| Formula | Symmetry | Case | Functional | Remark | S adsorption energy (HSE06) [eV] |
|---|---|---|---|---|---|
| zinc beryllium telluride Zn3BeTe4 | #215 | (100) slab | the study of adsorption in HSE06 (starting from r2SCAN+rVV10's structures) | - | 0.58 |
| Ag2HgSnTe4 | I-4 | (101) surface | the study of adsorption in HSE06 (starting from r2SCAN+rVV10's structures) | on one of two sides that nearly tie | 0.89 |